Computed values

monoclinic Br₂HfS₂ [C2/m, monoclinic], +3% biaxial strain in the (001) plane by r2SCAN+D3(BJ) (remark: doubtful: two programs disagree under rev-vdW-DF2) => E_strain 12.96 meV atom⁻¹
tetragonal LuNOV [P4/mmm, tetragonal] by PBEsol => max. atomic spin moment ms 2.020 Bohr magnetons
orthorhombic BaO₄Pd₃ [Cmmm, orthorhombic] by PBEsol+DMFT => largest local d moment surviving at long times in the paramagnet 0.013 Bohr magnetons, highest instantaneous on-site magnetic moment of the d electrons 0.769 Bohr magnetons
rhombohedral HgMg₃S₅Zn [R3m, rhombohedral], +1.5% biaxial strain in the (11-20) plane by r2SCAN => E_strain 3.213 meV atom⁻¹, mean in-plane stress (negative in compression) 1.553 GPa
tetragonal FeNi₁₂Pt₃ [P4/mmm, tetragonal] by MACE-MPA-0 (machine-learned potential) => isotropic shear modulus μ (Hill approximation) 93.71 GPa, aggregate Young's modulus Y (VRH) 245.2 GPa, elastic constant C11 293.6 GPa, elastic constant C12 172.6 GPa, elastic constant C13 173.9 GPa, elastic constant C33 288.9 GPa
Mn2CoPb3 [Cmmm], on the lattice of Mn2CoSn3 by r2SCAN => D(E) averaged from about 0.2 eV below to about 0.2 eV above EF 0.531 states/eV per atom, spin polarization near the Fermi level -17.53 %, max. atomic spin moment ms 3.491 Bohr magnetons
hexagonal B₄ScZr [P6/mmm, hexagonal] by LAK => calculated band gap 0.00 eV
hexagonal Cu₄PtSr [P6̄m2, hexagonal] by SevenNet-l3i5 (machine-learned potential) => min. optical phonon freq. at Γ (imag. as negative) 74.00 cm⁻¹
monoclinic I₄InO₁₂Rb [C2, monoclinic], +1% biaxial strain in the (001) plane, other dimensions held by HSE06 => calculated direct gap Eg,dir 4.568 eV
tetragonal Al₄AsInP₄ [I4̄, tetragonal] by RS-DDH => calculated band gap 2.27 eV
rhombohedral BaSiO₃ (barium metasilicate) [R3̄m, rhombohedral], +1.5% biaxial strain in the (0001) plane by r2SCAN => hole effective mass (harmonic mean over directions) 1.846 m0, mean in-plane stress (negative in compression) 5.115 GPa
rhombohedral Hf₂MgPt₄Zn [R3̄m, rhombohedral] by HSE06 => calculated band gap 0.00 eV